Within r2SCAN+rVV10, a freestanding (101)-oriented tetragonal ZrO₂ (P42/nmc) thin film with a thickness of 5 cation layers (indexed on a 3.6 × 3.6 × 5.2 Å cell, with 3 H2O taken up on each face per 45 Å² cell) (remark: not checked against measurements) is found to have a percentage change from bulk in the separation of cation layers 1 and 2 (labelled from the surface inwards, mean of upper and lower faces) of 2.4 % and a percentage change from bulk in the separation of cation layers 2 and 3 (labelled from the surface inwards, mean of upper and lower faces) of 0.7 %.
Si₃H₈(ads) → SiH₃SiH₂SiH₂(ads) + H(ads) on NiSi(010) (Ni/Si termination, b < a < c) was studied in harmonic transition-state theory on RPBE//rev-vdW-DF2 (remark: an adsorbate has partly split; the barrier may be too low, as DFT didn't follow the whole path), where its decadic logarithm of the forward rate coefficient in s⁻¹ at 200 °C equals 11.1, its decadic logarithm of the forward rate coefficient in s⁻¹ at 300 °C equals 11.6 and its decadic logarithm of the forward rate coefficient in s⁻¹ at 400 °C equals 11.9.
Within r2SCAN-D4//ωB97X-D3(BJ), the gas-phase dissociative ionization e⁻ + AlMe2(OSiMe3) → AlMe(OSiMe3)⁺ (rearranged) + CH3 + 2 e⁻ (remark: not checked against measurements) is found to have a thermochemical reaction threshold ΔE(0 K) of 9.45 eV.
The reaction AlCl3(g) → AlCl2* + Cl* (dissociative adsorption; AlCl2 goes to the N atom and Cl to the Ga atom) at two top atoms that surface each other across a trough (bare Ga and bare N) on clean GaN(101̄0) surface (1.32 nm² cell) was studied in HSE06-D3(BJ)//r2SCAN+rVV10 (remark: not checked against measurements), where its adsorption energy before reaction (negative if bound) equals -3.70 eV and its reaction energy from separated reactants to product equals -3.55 eV.
The etch step *MoCl2 + *Cl → MoCl3(g) (the Mo is an adatom, and takes Cl from the terrace) on Mo(110) whose terrace holds 0.9 Cl atoms per nm² (1.12 nm² cell) was studied in r2SCAN+rVV10 (remark: other bonds change too; the open-shell product is less sure), where its ZPVE correction to the reaction energy to the isolated products equals -0.04 eV.
interstitial oxygen in low-density amorphous InGaZnO₄ (4.75 g/cm³) (at a site where it rests at charge 0 as a peroxide ion, with O bonded to Ga at 1.90 Å, In at 2.28 Å, and O bonded to Zn at 2.15 Å, In at 2.25 Å, In at 2.26 Å) was studied in HISS (remark: a learned potential made the glass; not checked against measurements, and a related check on crystals missed; a single hole may be bound too weakly; one site in one model; includes a lasting rearrangement of the glass), where its effective electron–electron correlation energy U equals -0.87 eV.
Within a collision-limit estimate on PBE0-D3(BJ), the gas-phase reaction ZrCl3Br → ZrCl2Br + Cl (remark: not checked against measurements) is found to have a log10 of the upper-bound first-order rate constant (s⁻¹) in the high-pressure limit at 200 °C of -34.9, a log10 of the upper-bound first-order rate constant (s⁻¹) in the high-pressure limit at 300 °C of -25.8 and a log10 of the upper-bound first-order rate constant (s⁻¹) in the high-pressure limit at 400 °C of -19.5.
lone ruthenium atom on a free-standing one-layer 1T-PtSe₂ membrane with one missing Se atom in the top face (at the transition state for passing through) was studied in r2SCAN+rVV10 (remark: the top is a crossing of two electronic states), where its height above the mid-plane of the sheet equals -2.32 Å, its QTAIM charge of Ru equals 0.45 e, its Hirshfeld atomic spin moment, Ru equals 2.23 μB, its N↑ − N↓ equals 2 μB, its shortest Ru-Se distance equals 2.41 Å and its energy cost of deforming the sheet equals 0.24 eV.
Within HSE06 on r2SCAN+rVV10 geometries, a freestanding (001)-oriented tetragonal HfO₂ (P42/nmc) thin film with a thickness of 6 cation layers (indexed on a 3.6 × 3.6 × 5.2 Å cell, with 4 H2O taken up on each face per 25 Å² cell) (remark: not checked against measurements; the film left that phase as it relaxed, and what it became depends on the search; some molecules are loosely bound and turn easily; sensitive to the arrangement of H; the k-mesh can miss a band edge) is found to have an ionisation energy I measured to the upper of the slab's two vacuum levels of 7.81 eV, an ionization energy of the surface with the lower vacuum level of 6.52 eV, an electron affinity of the surface with the higher vacuum level of 2.28 eV, a χ (surface with lower E_vac) of 0.99 eV and a computed electronic band gap (counting any surface states) of 5.5 eV.
Within rev-vdW-DF2, the reaction ScBr* + H* → Sc* + HBr* on Al/Sc-terminated Al₃Sc(111) (remark: this method puts whole depositions too far uphill) is found to have a reaction energy E_rxn, non-interacting separate adsorbates of 2.81 eV.
Within hybrid DFT (HSE06), the O vacancy in Mo(110)/m-HfO₂(010)/Mo(110) (4.5 Å from the electrode's outer plane at interface 2, in the monoclinic HfO2, at a site bonded to 3 Hf, 9.4×10¹³ per cm²) (remark: one site in one model; not checked against measurements) is found to have a formation energy at the Fermi energy of the electrode, using the O₂ molecule as the chemical potential reference of 5.96 eV, an E_scav(O), this site → interstitial in the electrode interior (negative = exothermic) of 5.48 eV and a ΔE(O: this site → nearer interface), negative if favorable of 1.24 eV.
Within DFT (r2SCAN), interstitial F in Cu (Fm-3m) (in the lowest form on its migration path) (remark: the same calculation in PBEsol missed its lab check) is found to have a trace of the relaxation volume tensor of 16.3 Å³.
Within optB88-vdW//rev-vdW-DF2, the reaction RuOF4* + Si* → RuOF3* + SiF* on Ru(0001) (remark: this method puts whole depositions too far uphill) is found to have a reaction energy E_rxn, non-interacting separate adsorbates of -1.67 eV.
Within scalar-relativistic PBE0, a pair of neutral S and Au atoms in vacuum (lowest electronic state found, relative to the separate atoms) (remark: not checked against measurements) is found to have an interatomic potential at 1.3 Å of 31.48 eV, an interatomic potential at 1.4 Å of 18.73 eV, an interatomic potential at 1.5 Å of 10.44 eV, an interatomic potential at 1.6 Å of 5.082 eV, an interatomic potential at 1.8 Å of -0.411 eV and an interatomic potential at 2 Å of -2.288 eV.
gaseous AlH2(OMe) (name: dihydrido(methoxo)aluminium) was studied in ωB97M-V without VV10//ωB97X-D3(BJ) (remark: not checked against measurements), where its isotropic static electronic polarizability equals 6.78 Å³.
Within HSE06-D3(BJ)//r2SCAN+rVV10, the reaction O-H* + (O)2GaMe* → (O)3Ga* + CH4 (later ligand exchange; following O-H* + GaMe3 → O-GaMe2* + CH4 and then O-H* + O-GaMe2* → (O)2GaMe* + CH4; the grafted Ga is bonded to two O of the surface) on a-SiO₂ with 4.1 OH/nm² (1.45 nm² cell) (remark: not checked against measurements; may be largely strain; one patch of a glass that a learned potential made) is found to have a ΔE_rxn (separated products) of 1.55 eV, a pre-desorption reaction energy (to adsorbed products) of 1.28 eV and an E_des (product) of 0.27 eV.